First-principles data

cubic Mo₃Fe in Pm-3n | GGA-PBEsol | density 10.02 g cm⁻³ | formation energy ΔEcp relative to the most competing phases 84 meV atom⁻¹ | D(EF) 0.83 per eV per atom
Mo2Si2O7 in Fdd2 | r2SCAN+U | density 4.63 g cm⁻³ | formation energy ΔEcp relative to the most competing phases 75 meV atom⁻¹
CrTi2N3 in Immm | r²SCAN | density 5.65 g cm⁻³ | formation energy ΔEcp relative to the most competing phases 35 meV atom⁻¹ | atomization energy per atom 6.08 eV/atom | D(EF) 0.34 per eV per atom
triclinic LiSi₃BO₈ in P-1 | r²SCAN | density 2.81 g cm⁻³ | formation energy ΔEcp relative to the most competing phases 22 meV atom⁻¹ | atomization energy per atom 6.26 eV/atom
monoclinic V₃AlBi in P2₁/m | r2SCAN+rVV10 | density 6.93 g cm⁻³ | formation energy ΔEcp relative to the most competing phases 89 meV atom⁻¹ | atomization energy per atom 4.34 eV/atom | D(EF) 0.20 per eV per atom
orthorhombic CaYNiF₇ in Pca2₁ | r2SCAN+U | density 4.28 g cm⁻³ | formation energy ΔEcp relative to the most competing phases 61 meV atom⁻¹
monoclinic GeAs₂Se₅ in P2₁/c | r2SCAN+rVV10 | density 4.95 g cm⁻³ | formation energy ΔEcp relative to the most competing phases 15 meV atom⁻¹ | atomization energy per atom 3.15 eV/atom
hexagonal La₂BeGeSiB in P6₃mc | GGA-PBEsol | density 5.96 g cm⁻³ | formation energy ΔEcp relative to the most competing phases 126 meV atom⁻¹ | D(EF) 0.60 per eV per atom
RbCr3O8 in P-3 | r²SCAN | density 3.39 g cm⁻³ | formation energy ΔEcp relative to the most competing phases 7 meV atom⁻¹ | atomization energy per atom 4.89 eV/atom
orthorhombic Mn₂₂GaB₆ in Imm2 | r²SCAN | density 6.78 g cm⁻³ | formation energy ΔEcp relative to the most competing phases 67 meV atom⁻¹ | atomization energy per atom 3.98 eV/atom | D(EF) 0.57 per eV per atom
AgAsSe2 in Cm, no spin | r2SCAN+rVV10 | density 6.57 g cm⁻³ | atomization energy per atom 3.01 eV/atom | D(EF) 0.011 per eV per atom
monoclinic Ag₄MoO₄ in P2/c, no spin | r²SCAN | density 7.82 g cm⁻³ | atomization energy per atom 4.16 eV/atom | D(EF) 0.082 per eV per atom
monoclinic Ta₃Sb₄ in C2/m | r2SCAN+rVV10 | density 11.42 g cm⁻³ | formation energy ΔEcp relative to the most competing phases 49 meV atom⁻¹ | atomization energy per atom 5.33 eV/atom | D(EF) 0.27 per eV per atom
orthorhombic Lu₄Co₄Tl₃Ga in Pmm2 | GGA-PBEsol | density 11.83 g cm⁻³ | D(EF) 1.02 per eV per atom
trigonal BaPb₂ in P-3m1 | r2SCAN+rVV10 | density 8.23 g cm⁻³ | formation energy ΔEcp relative to the most competing phases -20 meV atom⁻¹ | atomization energy per atom 3.45 eV/atom | D(EF) 0.02 per eV per atom
orthorhombic YCu₂ in Imma, no spin | r²SCAN | density 6.77 g cm⁻³ | atomization energy per atom 4.22 eV/atom | D(EF) 0.601 per eV per atom
orthorhombic Ni₂Al₂O₅ in Pmma | r2SCAN+U | density 5.00 g cm⁻³ | formation energy ΔEcp relative to the most competing phases 36 meV atom⁻¹
rhombohedral Sc₃GaN₄ in R-3m | r²SCAN | density 4.98 g cm⁻³ | formation energy ΔEcp relative to the most competing phases 141 meV atom⁻¹ | atomization energy per atom 5.92 eV/atom
monoclinic Sr₃Cu₂O₄ in C2/m | r²SCAN | density 5.37 g cm⁻³ | formation energy ΔEcp relative to the most competing phases 155 meV atom⁻¹ | atomization energy per atom 4.78 eV/atom | D(EF) 0.02 per eV per atom
monoclinic Al₂SnO₄ in P2₁/c, no spin | r2SCAN+rVV10 | density 4.99 g cm⁻³ | atomization energy per atom 5.99 eV/atom
hauerite (MnS₂) | r2SCAN+rVV10 | density 3.62 g cm⁻³ | formation energy ΔEcp relative to the most competing phases 62 meV atom⁻¹ | atomization energy per atom 3.94 eV/atom; vs experiment: density = 3.46 g/cm³ (hauerite, from specific gravity)
ScVN2 in Fd-3m | r²SCAN | density 5.12 g cm⁻³ | formation energy ΔEcp relative to the most competing phases 54 meV atom⁻¹
GeIrF8 in C2/c | r2SCAN+rVV10 | density 5.79 g cm⁻³ | formation energy ΔEcp relative to the most competing phases 6 meV atom⁻¹ | atomization energy per atom 3.95 eV/atom
orthorhombic NiAlGe₂ in Pnma | r²SCAN | density 6.10 g cm⁻³ | formation energy ΔEcp relative to the most competing phases 365 meV atom⁻¹ | atomization energy per atom 3.97 eV/atom | D(EF) 0.40 per eV per atom
monoclinic Cu₅GaO₄ in P2₁/c | r²SCAN | density 6.41 g cm⁻³ | formation energy ΔEcp relative to the most competing phases 76 meV atom⁻¹ | atomization energy per atom 4.20 eV/atom
triclinic CoFeF₅ in P-1 | r2SCAN+U | density 3.93 g cm⁻³ | formation energy ΔEcp relative to the most competing phases 63 meV atom⁻¹
monoclinic Tl₂Hg₃Cd₅Te₉ in Cm | r2SCAN+rVV10 | density 6.93 g cm⁻³ | formation energy ΔEcp relative to the most competing phases 24 meV atom⁻¹ | atomization energy per atom 2.26 eV/atom
tetragonal BaGdO in P4/nmm | r²SCAN | density 4.91 g cm⁻³ | atomization energy per atom 4.99 eV/atom | D(EF) 0.39 per eV per atom
LiBe4H3(BH4)6 in P42 | r²SCAN | density 0.55 g cm⁻³ | formation energy ΔEcp relative to the most competing phases 34 meV atom⁻¹ | atomization energy per atom 3.21 eV/atom
rhombohedral Ag₃CdFe₃F₁₄ in R-3m | r²SCAN | density 4.68 g cm⁻³ | formation energy ΔEcp relative to the most competing phases 42 meV atom⁻¹ | atomization energy per atom 3.87 eV/atom
monoclinic PtSn₃O₅ in C2/c | r2SCAN+rVV10 | density 8.77 g cm⁻³ | formation energy ΔEcp relative to the most competing phases 56 meV atom⁻¹ | atomization energy per atom 5.07 eV/atom | D(EF) 0.11 per eV per atom
triclinic Y₃NiHfN₅ in P-1 | r²SCAN | density 7.49 g cm⁻³ | formation energy ΔEcp relative to the most competing phases 9 meV atom⁻¹ | atomization energy per atom 6.34 eV/atom